Calculated properties

| crystal | theory | remark | result |
|---|---|---|---|
| the gas-phase abstraction RhH(CO)4 + NH2 → Rh(CO)4 + NH3 | ωB97M-V//ωB97X-D3(BJ) | this method missed its lab check on activation energies | enthalpy of the doublet transition state relative to the separated reactants at 298 K -2.1 kJ mol⁻¹ |
| gas-phase reaction of AlH(CH₃)₂ with (CH₃)₂NNH₂ giving AlH(CH₃N(CH₃)NH)(CH₃) and CH₄ | PBE0-D3(BJ)//ωB97X-D3(BJ) | the same calculation in ωB97M-V missed its lab check on activation energies | ΔH‡ (298 K, singlet path, vs. separated reactants) -2.0 kJ mol⁻¹ |
| gas-phase conversion of Mo(OH)$_{2}$Cl$_{3}$ to Mo(OH)$_{3}$Cl$_{2}$ via protonolysis by H$_{2}$O with release of HCl | r2SCAN-D4//ωB97X-D3(BJ) | the same calculation in ωB97M-V missed its lab check on activation energies; the saddle lies below the separated products | enthalpy of the doublet transition state relative to the separated reactants at 298 K -4.4 kJ mol⁻¹ |
| gas-phase conversion of B(CH$_{3}$)$_{3}$ to BBr(CH$_{3}$)$_{2}$ via protonolysis by HBr with release of CH$_{4}$ | r2SCAN-D4//ωB97X-D3(BJ) | the same calculation in ωB97M-V missed its lab check on activation energies | ΔH‡ (298 K, singlet path, vs. separated reactants) 46.5 kJ mol⁻¹ |